Q: What does DFT (PBEsol) give for ScRhCu4 (F-43m) (lattice fixed to that of TiRhCu4)?
A: The calculated electronic band gap is 0.00 eV.

Q: What does DFT-LDA give for CsLaPbF6 (P3)?
A: The calculated electronic band gap is 5.08 eV.

When unstrained CoPt (phase not stated) is measured, the band gap is 0 eV (metallic, no gap).
Q: What does r2SCAN meta-GGA give for fct CoPt (+2.4% uniaxial strain parallel to [110])?
A: The calculated electronic band gap is 0.00 eV.

Q: What does optPBE-vdW give for Li2AgBiS4 (I-42m)?
A: The calculated electronic band gap is 0.39 eV.

Task: estimate the M08-HX result for In2SrCl2Br2 (C2/m).
Answer: calculated electronic band gap 5.12 eV

Q: What does evGW0@r2SCAN give for BiSb3S4Te2 (Cm)?
A: The calculated electronic band gap is 0.93 eV.

Task: estimate the DD-PBE0 result for BaSn2O3 (C2/c).
Answer: calculated electronic band gap 2.07 eV

Q: What does HISS give for Sc2GaN3 (P3m1)?
A: The calculated electronic band gap is 4.25 eV.